Simulation summary

| Compound | Symmetry | Method | Result |
|---|---|---|---|
| rhombohedral Cs<sub>10</sub>Mo<sub>6</sub>N<sub>15</sub> | R-3c, #167 | r2SCAN meta-GGA | r2SCAN BTE mean free path Λ<sub>50</sub> at 50% thermal conductivity accumulation at 300 K 2.1 nm; Γ<sub>4ph</sub>/Γ<sub>total</sub> of heat-carrying phonons at 300 K (r2SCAN, BTE) 18.3 % |
| Ca2Ge7O16 | P-4b2 | r2SCAN meta-GGA | r2SCAN BTE mean free path Λ<sub>50</sub> at 50% thermal conductivity accumulation at 300 K 11.3 nm; Γ<sub>4ph</sub>/Γ<sub>total</sub> of heat-carrying phonons at 300 K (r2SCAN, BTE) 13.8 % |
| monoclinic NaMnCl<sub>4</sub> | C2/c, #15 | r2SCAN+rVV10 | r2SCAN BTE mean free path Λ<sub>50</sub> at 50% thermal conductivity accumulation at 300 K 7.6 nm; Γ<sub>4ph</sub>/Γ<sub>total</sub> of heat-carrying phonons at 300 K (r2SCAN, BTE) 17.9 % |
| Y2MnS4 | Cmc21 | r2SCAN meta-GGA | r2SCAN BTE mean free path Λ<sub>50</sub> at 50% thermal conductivity accumulation at 300 K 18.5 nm; Γ<sub>4ph</sub>/Γ<sub>total</sub> of heat-carrying phonons at 300 K (r2SCAN, BTE) 8.4 % |
| orthorhombic Zn<sub>3</sub>SeS<sub>2</sub> | Fdd2, #43 | r2SCAN+rVV10 | r2SCAN BTE mean free path Λ<sub>50</sub> at 50% thermal conductivity accumulation at 300 K 309.1 nm; r2SCAN-BTE orientationally averaged lattice thermal conductivity at 300 K in the isotopically pure limit 16.78 W m⁻¹ K⁻¹; Γ<sub>4ph</sub>/Γ<sub>total</sub> of heat-carrying phonons at 300 K (r2SCAN, BTE) 15.9 % |
| rhombohedral Bi<sub>10</sub>Te<sub>3</sub> | R-3m, #166 | r2SCAN+rVV10 | r2SCAN BTE mean free path Λ<sub>50</sub> at 50% thermal conductivity accumulation at 300 K 17.2 nm; Γ<sub>4ph</sub>/Γ<sub>total</sub> of heat-carrying phonons at 300 K (r2SCAN, BTE) 26.6 % |
| MnIrO4 | I41md | r2SCAN meta-GGA | r2SCAN BTE mean free path Λ<sub>50</sub> at 50% thermal conductivity accumulation at 300 K 161.8 nm; Γ<sub>4ph</sub>/Γ<sub>total</sub> of heat-carrying phonons at 300 K (r2SCAN, BTE) 1.9 % |
| tetragonal CuIn<sub>2</sub>AsS<sub>2</sub> | I-4m2, #119 | r2SCAN+rVV10 | r2SCAN BTE mean free path Λ<sub>50</sub> at 50% thermal conductivity accumulation at 300 K 106.3 nm; Γ<sub>4ph</sub>/Γ<sub>total</sub> of heat-carrying phonons at 300 K (r2SCAN, BTE) 20.7 %; increase in lattice thermal conductivity on isotopic purification at 300 K (dispersion-corrected r2SCAN) 0.22 % |